{"formula": "4H-silicon carbide", "sg": "P63mc, hexagonal", "case": "fluorine at an interstitial site next to magnesium substituting for silicon, 4H polytype, charge +1, spin 1, on the quasi-cubic site of Si, about Cs symmetry, nucleus: Si with 4 C at 1.85 to 1.95 Å and 1 Mg at 2.58 Å, 1.87 Å from the atom with the most spin, mean of 2 alike", "xc": "PBEsol on HSE06 geometries", "remark": "the isotropic part lacks core polarization", "isotropic hyperfine constant a(²⁹Si) [MHz]": 8.56, "anisotropic part b of the silicon-29 hyperfine interaction (where A∥ = a + 2b) [MHz]": -0.39}